PBEsol gives a (010) slab of Ag2GeSSe2 in Cmc2_1 (3.6 Å film) an ionization energy of 5.25 eV.
optB86b-vdW gives a (110) slab of YTaN2O in Pmc2_1 (12.5 Å film) an electron affinity of 3.56 eV.
r2SCAN predicts that a Hf dopant on a Zr site (site 2 of 2) in Zr4InC2Se in P-6m2 (1 in 16) has a lattice constant a of 3.419 Å, a lattice constant c of 13.78 Å, a mean distance from the doped site to its 3 nearest neighbours of 2.286 Å and a change in volume per atom of -0.286 %.
PBE0 gives a neutral Cs-on-Rb antisite in CsRbHgTe in F-43m (32-atom cell) a calculated widest gap near the Fermi level of 3.039 eV and a calculated gap between filled and empty levels of 3.039 eV.
MS-PBEl predicts that CaPbBi2As2O12 in C2 has a calculated band gap of 1.26 eV.
PBEsol predicts that a neutral La-site vacancy in double perovskite La2CoPtO6 (40-atom cell) has a net spin moment of the cell of 15 μB and a largest spin moment on one atom of 2.585 μB.
WC predicts that the (010) surface of RhCo4Pt3 in C2/m (6.6 Å film) has a work function of 4.62 eV.
r2SCAN gives a neutral P-site vacancy (site 2 of 2) in Al7P2As3Sb2 in R3m (56-atom cell) (remark: doubtful) a net spin moment of the cell of 0.333 μB and a largest spin moment on one atom of 0.025 μB.
HSE06 gives a (100) slab of PtPd4Ni4 in I4/mmm (8.0 Å film) a calculated band gap of 0.00 eV.
HSE06 gives a Fe dopant on a Nb site in Nb2C in P-3m1 (1 in 18) a density of states within about 0.4 eV of the Fermi level of 0.297 states/eV per atom.
PBEsol gives CaScInO4 in Cmc21 a volume of 12.1 Å³/atom.
PBEsol gives Ba5SrTi4O14 in Amm2 (remark: doubtful) a hole mass (harmonic mean over directions) of 1.356 m_e.
r2SCAN gives a (100) slab of Ag2Al in P4/nmm (4.3 Å film) (remark: doubtful) a density of states within about 0.2 eV of the Fermi level of 0.331 states/eV per atom.
r2SCAN gives a (100) slab of LaPtPdGa2 in P4/nmm (8.6 Å film) a surface energy of 1.20 J/m2.
TM gives a Mo dopant on a Ti site in cubic SrTiO3 in Pm-3m (1 in 8) (remark: doubtful: the moment doesn't fit the electron count, so bands are partly filled on this k-mesh) a net spin moment of the cell of 1.331 μB and a largest spin moment on one atom of 0.788 μB.
PET-OMAD-S (machine-learned potential) gives the (101) surface of YScAs in P4/nmm (7.2 Å film) a surface energy of 1.33 J/m2.
PBEsol gives a neutral Li interstitial in Ga7P4AsSb2 in Cm (28-atom cell, from the pure elements) (remark: doubtful: it relaxed to a cell whose proportions differ from the given one's by over 8%) a defect formation energy of 0.26 eV.
rev-vdW-DF2 gives a Mo dopant on a Ta site (next to 6 Ir, 5 Si and 4 Ta) in ZrTa3Ir4Si4 in Pm (1 in 6) a density of states within about 0.4 eV of the Fermi level of 0.401 states/eV per atom.
r2SCAN+SOC gives Y substituting for Sc (site 1 of 4) in Sc9ZrIn2 in P4/mmm (1 in 18) a density of states within about 0.4 eV of the Fermi level of 1.304 states/eV per atom.
SevenNet-0 (machine-learned potential) predicts that a (10-11) slab of HfNi6Si6 in P6/mmm (3.7 Å film) has a surface energy of 1.33 J/m2.
PBEsol gives a (010) slab of Nb3AsP2 in Fdd2 (14.3 Å film) a surface energy of 2.26 J/m2.
HISS predicts that the (110) surface of LaCuIn2 in Cmcm (8.3 Å film) has a calculated band gap of 0.00 eV.
HISS gives a (11-20) slab of Pd2NiAu in R-3m (9.6 Å film) a work function of 4.65 eV.
HISS gives the (100) surface of MgZr3N4 in I4/mmm (6.8 Å film) a calculated band gap of 0.00 eV.